Computed values

We ran r²SCAN+U+rVV10 on the (001) surface plane of As2 Cu1 O6 (C2/m, #12) (remark: may be polar) and found that its surface energy γ is 1.56 J/m2.

We ran r²SCAN+rVV10 on the (22-3) surface plane of Be5 Se2 Te3 (C2, #5) and found that its surface energy γ is 0.61 J/m2.

We ran r²SCAN+rVV10 on the (10-1) surface plane of Ag8 In7 Se8 Tc1 Te8 (C2, #5) and found that its surface energy γ is 0.50 J/m2.

When the (20-21) surface plane of Ga2 La1 Pt3 (P6/mmm, #191) is calculated with r²SCAN, the surface energy γ is 1.23 J/m2.

When the (1-21) surface of Fe13Ge2 (P-1) is calculated with r²SCAN, the surface energy γ is 2.15 J/m2.

When the (11-20) surface of Zr5CuSn3 (P63/mcm) is calculated with r²SCAN, the surface energy γ is 1.69 J/m2.

We ran r²SCAN+rVV10 on the (001) surface plane of Ga15 Ge4 Ru1 Sb8 Te4 (Cm, #8) and found that its surface energy γ is 0.75 J/m2.

When the (112) surface plane of Ag1 Hg1 Se1 (C2/m, #12) is calculated with r²SCAN, the surface energy γ is 0.26 J/m2.

When the (130) surface plane of Co3 Hf2 Ni4 (C2/m, #12) is calculated with r²SCAN, the surface energy γ is 2.49 J/m2.

When the (131) surface plane of Ac3 Al1 Se6 (Cmc21, #36) is calculated with r²SCAN+rVV10, the surface energy γ is 0.67 J/m2.

When the (310) surface of MgIr4B4 (P42/n) is calculated with r²SCAN, the surface energy γ is 1.56 J/m2.

We ran r²SCAN+rVV10 on the (100) surface plane of Ba3 Nb4 O12 (Im-3m, #229) and found that its surface energy γ is 1.24 J/m2.

When the (350) surface plane of As2 Cs2 Ni1 (Cmcm, #63) (spin-paired calculation) is calculated with r²SCAN (remark: perhaps lowered by a distortion), the surface energy γ is 0.34 J/m2.

We ran r²SCAN on the (021) surface plane of Al2 La2 Pd3 (Cmcm, #63) and found that its surface energy γ is 1.23 J/m2.

We ran r²SCAN on the (210) surface of orthorhombic ZnGeN2 (Pna21) and found that its surface energy γ is 1.93 J/m2.

When the (221) surface plane of Ni3 Rh1 Si8 (Pm-3m, #221) (spin-paired calculation) is calculated with RPBE, the surface energy γ is 1.02 J/m2.

We ran r²SCAN on the (10-12) surface plane of Al1 C1 O2 Ti4 (P63/mmc, #194) and found that its surface energy γ is 1.91 J/m2.

When the (10-11) surface of Ca2RhZn6 (R-3m) is calculated with r²SCAN, the surface energy γ is 0.96 J/m2.

When the (321) surface plane of Rb3 Sn4 (I-43m, #217) is calculated with r²SCAN (remark: perhaps lowered by a distortion), the surface energy γ is 0.01 J/m2.

We ran r²SCAN+rVV10 on the (041) surface of LaIn15Sb16 (Cm) and found that its surface energy γ is 0.48 J/m2.

We ran r²SCAN on the (101) surface plane of N5 Sc4 Zr1 (C2/m, #12) and found that its surface energy γ is 1.45 J/m2.

We ran r²SCAN on the (110) surface of HfGe (Pnma) and found that its surface energy γ is 1.46 J/m2.

We ran r²SCAN+rVV10 on the (100) surface plane of La5 Ru1 Te4 (I4/m, #87) and found that its surface energy γ is 0.72 J/m2.

When the (11-20) surface plane of Ba1 Gd1 O3 (R-3c, #167) is calculated with r²SCAN+rVV10, the surface energy γ is 0.79 J/m2.

We ran r²SCAN on the (01-1) surface plane of O18 Ti11 (P1, #1) and found that its surface energy γ is 1.29 J/m2.

When the (10-1) surface plane of Ca7 Cd1 O16 Zn8 (Cm, #8) is calculated with r²SCAN, the surface energy γ is 1.03 J/m2.

We ran r²SCAN on the (10-11) surface plane of PuNi3-type NdIr3 and found that its surface energy γ is 2.00 J/m2.

We ran r²SCAN+rVV10 on the (21-31) surface plane of Cs4 Se9 Sn3 Sr1 (R3, #146) and found that its surface energy γ is 0.42 J/m2.

When the (12-31) surface plane of Hf1 P3 Rh6 Si1 (P-6, #174) is calculated with r²SCAN, the surface energy γ is 1.80 J/m2.

When the (001) surface plane of Cs2 O4 W1 (C2/m, #12) is calculated with r²SCAN+rVV10, the surface energy γ is 0.24 J/m2.

When the (010) surface plane of alpha-Cs2MoO4 is calculated with r²SCAN+rVV10, the surface energy γ is 0.33 J/m2.

We ran r²SCAN+rVV10 on the (102) surface of CdZnGa4S8 (P-4) and found that its surface energy γ is 0.75 J/m2.